Compound  Space group  Case  Functional  Result
olivine-type BeAl₂O₄  -  [001]–[100] shear strain: +1.12%  SevenNet-0 (machine-learned potential)  energy relative to the unstrained cell 0.413 meV/atom; shear stress 1.409 GPa
Cu2 O24 P6 Te1 Ti3  R3, rhombohedral  (0001)-plane biaxial strain: +3%, cell clamped out of plane  PET-MAD-S 1.6+D3(BJ) (machine-learned potential)  energy relative to the unstrained cell 17.75 meV/atom; mean in-plane stress, positive in tension 7.293 GPa